Simulation summary

Calculations on YBC (space group No. 12) with r2SCAN meta-GGA yield a density ρ of 4.40 g/cm^3 and a N(E_F) of 0.211 per eV per atom.
Calculations on Nb2Be3 (space group No. 43) with r2SCAN meta-GGA yield a density ρ of 5.79 g/cm^3, an energy relative to competing phases of 28 meV/atom, a crystal binding energy relative to isolated atoms of 5.04 eV atom⁻¹ and a N(E_F) of 0.57 per eV per atom.
With r2SCAN+rVV10, we obtain for Cs2TeSeS (space group No. 4) a density ρ of 4.52 g/cm^3, an energy relative to competing phases of 3 meV/atom and a crystal binding energy relative to isolated atoms of 3.01 eV atom⁻¹.
Calculations on Lu3Y2Ge3 (space group No. 193) with r2SCAN meta-GGA yield a density ρ of 8.01 g/cm^3, an energy relative to competing phases of 20 meV/atom, a crystal binding energy relative to isolated atoms of 4.98 eV atom⁻¹ and a N(E_F) of 0.45 per eV per atom.
Calculations on L12 ZrPt3 (space group Pm-3m) with r2SCAN meta-GGA yield a density ρ of 17.27 g/cm^3, an energy relative to competing phases of 14 meV/atom, a crystal binding energy relative to isolated atoms of 6.79 eV atom⁻¹ and a N(E_F) of 0.11 per eV per atom.
Calculations on NaDyTi2O6 (space group No. 11) with r2SCAN meta-GGA yield a density ρ of 5.73 g/cm^3 and an energy relative to competing phases of 26 meV/atom.
With r2SCAN+rVV10, we obtain for LiMnSb (space group No. 216) a density ρ of 4.60 g/cm^3, an energy relative to competing phases of 38 meV/atom and a crystal binding energy relative to isolated atoms of 3.06 eV atom⁻¹.
In experiments on Pd2B (orthorhombic, Pnnm), the density is 9.93 g/cm³ (theoretical density). Calculations on Pd2B (space group No. 141) with DFT (PBEsol) yield a density ρ of 9.87 g/cm^3 and a N(E_F) of 0.39 per eV per atom.
Experiment gives Pb2SiO4 (monoclinic) a density of 7.6 g/cm³ (298 K). With r2SCAN meta-GGA, we obtain for Pb2SiO4 (space group Imm2) a density ρ of 5.97 g/cm^3.
Calculations on Ca2O(OH)2 (space group No. 166) with r2SCAN+rVV10 yield a density ρ of 2.74 g/cm^3, an energy relative to competing phases of 12 meV/atom and a crystal binding energy relative to isolated atoms of 4.91 eV atom⁻¹.
Calculations on ThZr(CN2)N2 (space group R3m) with r2SCAN meta-GGA yield a density ρ of 5.85 g/cm^3 and a crystal binding energy relative to isolated atoms of 6.77 eV atom⁻¹.
With r2SCAN+rVV10, we obtain for Ba2NiIrI (space group No. 187) a density ρ of 7.19 g/cm^3, an energy relative to competing phases of -31 meV/atom, a crystal binding energy relative to isolated atoms of 4.48 eV atom⁻¹ and a N(E_F) of 0.45 per eV per atom.
Calculations on RbGaH4 (space group P4/nmm) with DFT (PBEsol) yield a density ρ of 2.78 g/cm^3.
Calculations on Li2Ge4Te5 (space group P-3m1) with r2SCAN+rVV10 yield a density ρ of 5.63 g/cm^3 and a crystal binding energy relative to isolated atoms of 3.20 eV atom⁻¹.
With r2SCAN+rVV10, we obtain for ScTi2O3 (space group No. 189) a density ρ of 4.89 g/cm^3, an energy relative to competing phases of 209 meV/atom, a crystal binding energy relative to isolated atoms of 6.65 eV atom⁻¹ and a N(E_F) of 0.34 per eV per atom.
With r2SCAN+rVV10, we obtain for Au2BrCl (space group Pmmn) a density ρ of 8.19 g/cm^3, an energy relative to competing phases of 80 meV/atom and a crystal binding energy relative to isolated atoms of 2.74 eV atom⁻¹.
With r2SCAN meta-GGA, we obtain for ordered Hf0.25Zr0.75Os (space group No. 139) a density ρ of 14.47 g/cm^3, an energy relative to competing phases of 3 meV/atom, a crystal binding energy relative to isolated atoms of 7.65 eV atom⁻¹ and a N(E_F) of 0.17 per eV per atom.
When SbOCl (P21/c) is measured, the density is 4.31 g/cm³ (directly measured density). Calculations on SbOCl (antimony(III) oxychloride) (space group No. 12) with r2SCAN+D4 yield a density ρ of 4.37 g/cm^3 and an energy relative to competing phases of 9 meV/atom.
Calculations on LaSc3Al4 (space group No. 123) with r2SCAN meta-GGA yield a density ρ of 3.75 g/cm^3, an energy relative to competing phases of 34 meV/atom, a crystal binding energy relative to isolated atoms of 4.23 eV atom⁻¹ and a N(E_F) of 0.42 per eV per atom.
Measurements on PbF2 (phase not stated) find a density of 8.24 g/cm³ (298 K). With DFT (PBEsol), we obtain for PbF2 (lead difluoride) (space group No. 186) a density ρ of 8.05 g/cm^3.
Calculations on Ba6ZnSn3Nb2O18 (space group No. 139) with r2SCAN meta-GGA yield a density ρ of 6.79 g/cm^3, an energy relative to competing phases of 13 meV/atom and a crystal binding energy relative to isolated atoms of 5.64 eV atom⁻¹.
Calculations on Rh3BeZnSi (space group No. 156) with r2SCAN meta-GGA yield a density ρ of 9.39 g/cm^3, an energy relative to competing phases of 38 meV/atom, a crystal binding energy relative to isolated atoms of 5.12 eV atom⁻¹ and a N(E_F) of 0.18 per eV per atom.
Calculations on LiAlCl4 (lithium aluminum chloride) (space group No. 7) with r2SCAN+rVV10 yield a density ρ of 1.96 g/cm^3, an energy relative to competing phases of -6 meV/atom and a crystal binding energy relative to isolated atoms of 3.72 eV atom⁻¹.
With DFT (PBEsol), we obtain for Sr2ScVO6 (space group No. 12) a density ρ of 5.08 g/cm^3.